Calculated properties

AuNbTa (P21/m, no. 11); r2SCAN; formation enthalpy: -0.1 eV per atom
B2F8Mn (Pnma, no. 62); r2SCAN+U; Mn 3d orbital occupancy per atom: 5.1; VBM-referenced center of mass of the occupied Mn 3d partial DOS: -0.82 eV; B 2p orbital occupancy per atom: 0.8; VBM-referenced center of mass of the occupied B 2p partial DOS: -5.89 eV; F 2p orbital occupancy per atom: 5.6; VBM-referenced center of mass of the occupied F 2p partial DOS: -3.58 eV
Ni6TeY12 (Im-3, no. 204); r2SCAN; partial DOS of Y 4d states at E_F per eV and Y atom: 0.93; partial DOS of Ni 3d states at E_F per eV and Ni atom: 0.43; partial DOS of Te 5s states at E_F per eV and Te atom: 0.071; partial DOS of Te 5p states at E_F per eV and Te atom: 0.12
InIrY2 (P4/mmm, no. 123); r2SCAN; partial DOS of Y 4d states at E_F per eV and Y atom: 0.29; partial DOS of Ir 5d states at E_F per eV and Ir atom: 0.81; partial DOS of In 5s states at E_F per eV and In atom: 0.046; partial DOS of In 5p states at E_F per eV and In atom: 0.29
Ag2F8HgTc (P2/m, no. 10); r2SCAN; DOS effective mass m_d* of the conduction band: 0.71 m_0; effective density of states in the conduction band at 300 K: 1.5e+19 per cm³; E(next same-spin CB) − E(lowest CB): 0.85 eV; hole effective mass m_h*: 6.8 m_0; m*_DOS,h: 8.4 m_0; VB effective density of states at 300 K: 6.1e+20 per cm³
RuY5Zn4 (P4/mmm, no. 123); r2SCAN; electric field gradient (EFG) V_zz at ruthenium nuclei: 3.56 ×10²¹ V/m²; (V_xx − V_yy)/V_zz at the Ru site: 0.00; modulus of the ruthenium nuclear quadrupole coupling e²Qq/h: 39.6 MHz; Ru NQR frequency ν_NQR (highest line): 11.9 MHz
Au2PdZn7 (P3m1, no. 156); r2SCAN; maximum ρλ over the transport axes: 13.1 ×10⁻¹⁶ Ω m²
Cu2NiS4Si (Fmm2, no. 42); HSE06; calculated minimum direct band gap: 1.44 eV